rhombohedral MgMn₂GeO₆ (R3, rhombohedral) / DFT-PBEsol (remark: not the ground state) / energy of formation: -1.95 eV per atom